Within r2SCAN, Ta at the Mo(110)/TaN(0001) coincidence interface with N-terminated WC-type TaN (most stable solute position, Γ = 1/1.05 atoms/nm², 15:14 interface supercell, twisted by 0.4°, TaN lattice strained 1.4% and -0.7%) (remark: an idealized interface, with no sites tried inside the TaN) is found to have a nearest N neighbour distance from the Ta solute of 2.16 Å, a nearest Mo neighbour distance from the Ta solute of 2.67 Å, a closest Ta-Ta separation at the solute atom of 2.85 Å, a Bader partial charge of the Ta impurity atom of 1.34 e and a Voronoi cell volume of the Ta solute of 13.9 Å³.